* intermetallic Ru$_2$RhAl$_3$ (P4/mmm), Va$_{\mathrm{Ru}}^{×}$ defect, 24-atom cell, from the pure elements: r²SCAN+SOC defect formation energy 1.50 eV